{"compound": "Rb2AgTaS4", "space_group": "Fddd", "system": "neutral Ta vacancy, Ta-rich", "method": "r2SCAN+rVV10", "defect formation energy [eV]": 6.3}
{"compound": "ScFeSi", "space_group": "Pnma", "system": "neutral Sc vacancy, Sc-rich", "method": "DFT (r2SCAN)", "defect formation energy [eV]": 3.7}
{"compound": "La3 O6 Sc1", "space_group": "No. 36", "system": "neutral oxygen vacancy (VO), 4a position, fractional coordinates 0, 0.46, 0.73, oxygen-rich environment", "method": "DFT (r2SCAN)", "defect formation energy [eV]": 6.7}
{"compound": "γ-ZrNiH3", "system": "neutral zirconium vacancy (VZr), zirconium chemical potential at its upper limit", "method": "DFT (r2SCAN)", "defect formation energy [eV]": 3.8}
{"compound": "Al1 B2 Mg2 Rh5", "space_group": "No. 127", "system": "neutral boron vacancy (VB), boron chemical potential at its upper limit", "method": "DFT (r2SCAN)", "defect formation energy [eV]": 1.9}
{"compound": "langasite-type Sr3Al3TaSi2O14", "system": "neutral tantalum vacancy (VTa), tantalum chemical potential at its upper limit", "method": "DFT (r2SCAN)", "defect formation energy [eV]": 17.0}
{"compound": "Ba3 O9 W2", "space_group": "No. 166", "system": "neutral tungsten vacancy (VW), tungsten chemical potential at its upper limit", "method": "DFT (r2SCAN)", "defect formation energy [eV]": 12.1}
{"compound": "Ga7AlSb8", "space_group": "F-43m", "system": "neutral Sb vacancy, site 16e at 0.88 0.88 0.88, Sb-rich", "method": "r2SCAN+rVV10", "remark": "ends as Ga on Sb's site beside a vacancy of Ga", "defect formation energy [eV]": 2.9}